DFT results

Q: What does ωB97X-D3(BJ) give for gaseous MoSCl4 (name: tetrachlorosulfidomolybdenum)?
A: The distance between Mo and S is 2.029 Å, the molybdenum–chlorine distance (centre to ligand) is 2.270 Å, the smallest Cl–Mo–Cl bond angle is 86 deg, the maximum Cl-Mo-Cl angle is 151 deg, the smallest angle between Mo–Cl and Mo–S bonds at the same Mo atom is 104 deg and the maximum Cl–Mo–S valence angle is 105 deg.

Q: What does ωB97X-D3(BJ) give for gaseous MoSCl⁻ (quintet, anion of: chlorosulfidomolybdenum)?
A: The distance between Mo and S is 2.179 Å, the distance between Mo and Cl is 2.392 Å and the Cl–Mo–S valence angle is 138 deg.

Task: estimate the ωB97X-D3(BJ) result for gaseous MoSF⁻ (quintet, anion of: fluorosulfidomolybdenum) (remark: a ground state's spin is unsure).
Answer: distance between Mo and S 2.190 Å, distance between Mo and F 1.969 Å and F–Mo–S valence angle 134 deg

Q: What does ωB97X-D3(BJ) give for gaseous MoSF2⁻ (quartet, anion of: difluorosulfidomolybdenum)?
A: The distance between Mo and S is 2.177 Å, the molybdenum–fluorine distance (centre to ligand) is 1.931 Å, the F–Mo–F angle is 123 deg and the F–Mo–S valence angle is 118 deg.

Task: estimate the ωB97X-D3(BJ) result for gaseous MoSF4⁺ (doublet, rearranged, cation of: tetrafluorosulfidomolybdenum).
Answer: distance between Mo and S 2.174 Å and d_min(Mo–F) 1.784 Å